Zn3Pb5S8 (space group Pm, monoclinic) was studied in DFT-r2SCAN, where its E_form equals -0.65 eV per atom.

Within DFT-PBEsol, Th2NAsO (space group Cm, monoclinic) is found to have an E_form of -2.32 eV per atom.

LaAu4Ag (space group F-43m) was studied in SCAN, where its density of states within about 0.2 eV of the Fermi energy equals 0.532 states/eV per atom.

Within DFT-HSE06, Zn4Pd2GaAl (space group P-6m2, hexagonal) is found to have a theoretical E_g of 0.00 eV.

HfSSe (space group P63mc, hexagonal) was studied in rev-vdW-DF2, where its electron effective mass equals 0.51 m₀.

Ga4Al4P5As3 (space group Pmm2, orthorhombic) was studied in DFT-r2SCAN, where its E_form equals -0.59 eV per atom.

Ta2V2CrRh (space group P-1, triclinic) was studied in DFT-HSE06 (remark: doubtful: it includes the strain energy of another functional's geometry), where its E_form equals -0.07 eV per atom.

Within DD-r2SCANH, Li2SrCaMg2Si2N6 (space group C2, monoclinic) is found to have a theoretical lowest direct band-gap energy E_dir of 5.312 eV.

Within PBEsol+D3(BJ), C12H8AgN5S3 (space group C2, monoclinic) is found to have a density of states within about 0.4 eV of the Fermi energy of 0.088 states/eV per atom.

MoW3Te8 (space group Imm2, orthorhombic) ((010) plane strained biaxially by +1%) was studied in rev-vdW-DF2, where its atomic volume equals 25.8 Å³/atom.

CdPb4Se5 (space group I4/mmm, tetragonal) ((110) plane strained biaxially by +2%) was studied in GFN1-xTB (tight binding), where its strain energy equals 11.10 meV/atom and its average in-plane stress (σ_xx + σ_yy)/2 (tensile > 0) equals 3.127 GPa.

Within DFT-PBEsol, TiAg (space group I41/amd, tetragonal) is found to have an E − E(P4/mmm) of 52.41 meV/atom, a Poisson's ratio (Voigt–Reuss–Hill average) of 0.330, a longitudinal sound speed in the polycrystalline material of 4.843 km s⁻¹, a transverse elastic wave velocity in the polycrystal of 2.440 km s⁻¹ and a Debye temperature derived from elastic moduli of 319.4 K.

Ge2H6O2S (space group Cmcm, orthorhombic) (uniaxially strained by -0.75% along [010]) was studied in PBEsol+D3(BJ), where its harmonic mean of the directional hole effective masses equals 1.452 m₀.

Ba2Pd3P3 (space group Immm, orthorhombic) (in the unit cell of Ba2Pd3As3) was studied in vdW-DF3-opt1, where its density of states within about 0.4 eV of the Fermi energy equals 0.415 states/eV per atom.

Within rVV10, CH7N7O4 (space group Pc, monoclinic) ((001) biaxial strain, ε_∥ = +1.5%, ε_⊥ = 0) (remark: doubtful) is found to have an electron effective mass of 6.37 m₀.

Co2B (space group I4/mcm) was studied in RPA@PBEsol (remark: doubtful: it includes the strain energy of another functional's geometry), where its E_form equals -0.16 eV per atom.

AgVI4 (space group C2, monoclinic) was studied in DFT (LDA), where its net spin moment equals 0.00 Bohr magnetons per atom.

Within DFT-PBEsol, MgLa2O4 (space group Cmce, orthorhombic) is found to have a harmonic mean of the directional hole effective masses of 1.782 m₀.

CoAgSn6 (space group R-3, rhombohedral) was studied in HISS+SOC, where its theoretical E_g equals 0.00 eV.

Within DFT-HSE06, Sn4S6SeTe (space group R3m, rhombohedral) (+1.8% [11-20]/[0001] shear strain) is found to have a theoretical E_g of 1.03 eV.

Within DFT-r2SCAN, InGa2B2Bi5 (space group R3m) is found to have a length of lattice vector a of 4.280 Å, a unit-cell parameter c of 54.23 Å, a crystallographic density D_x of 7.648 g/cm3, a mean NN distance of 2.554 Å, a d_min(In–first shell) of 2.845 Å and a first-shell In bond distance (max.) of 2.919 Å.

Within DFT-PBEsol, cadmium orthosilicate (space group I4/mmm, tetragonal) is found to have a crystallographic density D_x of 7.163 g/cm3, a mean NN distance of 1.930 Å, a length of lattice vector a of 3.522 Å, a unit-cell parameter c of 11.85 Å and a ⟨d⟩ from the Cd site to its 9 NNs of 2.480 Å.

Nb2ReSe4Te2 (space group P3m1) was studied in TM, where its density of states within about 0.2 eV of the Fermi energy equals 0.885 states/eV per atom.

C3BrN (space group P21/m) was studied in HSE06+BSE, where its E_B of the lowest-lying direct exciton equals 2.525 eV.